Calculated properties

A $\mathrm{Nb_{W}}$ center in monoclinic YWN$_{3}$ (space group No. 15) was studied in r2SCAN with HSE06 band edges (remark: further charges may be stable), where its (+3/-1) defect level above the top of the valence band equals 0.97 eV and its (+3/-1) defect level below the bottom of the conduction band equals 2.40 eV.
A $\mathrm{Sn_{Ga}}$ center in trigonal BaGaSnH (space group No. 156) was studied in r2SCAN with HSE06 band edges (remark: further charges may be stable), where its (+1/-1) defect level above the top of the valence band equals 0.74 eV and its (+1/-1) defect level below the bottom of the conduction band equals 0.08 eV.
Interstitial Li in Li4UO5 (space group I4/m) was studied in hybrid DFT (HSE06), where its (+1/0) defect level above the top of the valence band equals 3.32 eV and its donor ionization energy (+1/0) equals 0.71 eV.
Within hybrid DFT (HSE06), Hf vacancy in HfS2 (space group P63/mmc) is found to have a (+2/0) defect level above the top of the valence band of 0.36 eV, a (+2/0) defect level below the bottom of the conduction band of 1.52 eV, a (0/-2) defect level above the top of the valence band of 1.40 eV and a (0/-2) defect level below the bottom of the conduction band of 0.48 eV.
Within r2SCAN with HSE06 band edges, a $\mathrm{Vac_{Mg}}$ center in cubic Mg$_{2}$Ge is found to have an acceptor ionization energy (0/-1) of 0.02 eV, a (0/-1) defect level below the bottom of the conduction band of 0.49 eV, a (-1/-2) defect level above the top of the valence band of 0.09 eV and a (-1/-2) defect level below the bottom of the conduction band of 0.43 eV.
Within hybrid DFT (HSE06), the N_Te defect in Cu₂MgSiTe₃S (space group Cm) (site 4b at 0.13 0.24 0.74) (remark: further charges may be stable) is found to have an acceptor ionization energy (0/-1) of 0.09 eV and a (0/-1) defect level below the bottom of the conduction band of 1.62 eV.
Within hybrid DFT (HSE06), a $\mathrm{Ru_{i}}$ center in alpha-AlF$_{3}$ (space group No. 167) (remark: further charges may be stable) is found to have a (+1/0) defect level above the top of the valence band of 7.07 eV, a donor ionization energy (+1/0) of 3.45 eV, an acceptor ionization energy (0/-1) of 8.50 eV, a (0/-1) defect level below the bottom of the conduction band of 2.03 eV, a (-1/-2) defect level above the top of the valence band of 9.70 eV and a (-1/-2) defect level below the bottom of the conduction band of 0.82 eV.
Al on Si's site in SrAg2SiS4 (space group I222) was studied in r2SCAN with HSE06 band edges, where its acceptor ionization energy (0/-1) equals 0.04 eV and its (0/-1) defect level below the bottom of the conduction band equals 1.67 eV.
Within hybrid DFT (HSE06), a $\mathrm{N_{O}}$ center in monoclinic MgCdO$_{2}$ (space group No. 8) (site 2a at 0.31 0 0.46) is found to have a (+1/0) defect level above the top of the valence band of 0.73 eV, a donor ionization energy (+1/0) of 1.70 eV, an acceptor ionization energy (0/-1) of 2.09 eV and a (0/-1) defect level below the bottom of the conduction band of 0.33 eV.
A $\mathrm{Vac_{Te}}$ center in orthorhombic BaLaAuTeSe$_{2}$ (space group No. 63) was studied in r2SCAN+rVV10 with HSE06 band edges (remark: further charges may be stable), where its (+2/0) defect level above the top of the valence band equals 0.10 eV and its (+2/0) defect level below the bottom of the conduction band equals 1.66 eV.
Within r2SCAN with HSE06 band edges, a $\mathrm{F_{S}}$ center in hexagonal Y$_{3}$CuSiS$_{7}$ (space group No. 173) (site 6c at 0.11 0.58 0.74) is found to have a (+1/-1) defect level above the top of the valence band of 2.13 eV and a (+1/-1) defect level below the bottom of the conduction band of 0.62 eV.
Within r2SCAN with HSE06 band edges, a $\mathrm{C_{As}}$ center in monoclinic CdSiAsP (space group No. 9) is found to have an acceptor ionization energy (0/-1) of 0.02 eV and a (0/-1) defect level below the bottom of the conduction band of 1.79 eV.
Within hybrid DFT (HSE06), the $\mathrm{Cu_{i}}$-$\mathrm{In_{Hf}}$ complex in monoclinic HfO$_{2}$ (space group No. 14) (remark: the host may rearrange around In_Hf–Cu_i(-2); the host may rearrange around In_Hf–Cu_i(-3); some electrons of In_Hf–Cu_i(-3) may be the host's own; a lower state of In_Hf–Cu_i(-3) may be missing) is found to have a (-2/-3) defect level above the top of the valence band of 5.33 eV and a (-2/-3) defect level below the bottom of the conduction band of 0.36 eV.
Within hybrid DFT (HSE06), a thulium-on-potassium substitution in K₃AlAs₂ (space group P-1, No. 2) (Wyckoff 2i, at 0.46 0.42 0.31 in direct coordinates) (remark: further charges may be stable; 4f levels left out) is found to have a (+2/+1) defect level above the top of the valence band of 0.70 eV, a (+2/+1) defect level below the bottom of the conduction band of 0.46 eV, a (+1/0) defect level above the top of the valence band of 0.90 eV and a donor ionization energy (+1/0) of 0.26 eV.
A $\mathrm{H_{i}}$ center in orthorhombic AgMgVO$_{4}$ (space group No. 62) was studied in r2SCAN with HSE06 band edges, where its (+1/0) defect level above the top of the valence band equals 2.76 eV, its donor ionization energy (+1/0) equals 1.06 eV, its acceptor ionization energy (0/-1) equals 3.52 eV and its (0/-1) defect level below the bottom of the conduction band equals 0.29 eV.
A $\mathrm{Vac_{B}}$ center in tetragonal CaB$_{2}$C$_{2}$ (space group No. 140) was studied in r2SCAN with HSE06 band edges (remark: further charges may be stable), where its (+3/+1) defect level above the top of the valence band equals 0.49 eV, its (+3/+1) defect level below the bottom of the conduction band equals 0.50 eV, its (+1/0) defect level above the top of the valence band equals 0.97 eV and its donor ionization energy (+1/0) equals 0.03 eV.